r2SCAN+rVV10 run on one Pt atom on free-standing monolayer graphene with three missing atoms forming a trivacancy, at its adsorption site finished: Bader charge of Pt = 0.55 e, Hirshfeld moment of Pt = 0.00 μB, net spin moment = 0 μB, shortest Pt-C distance = 2.01 Å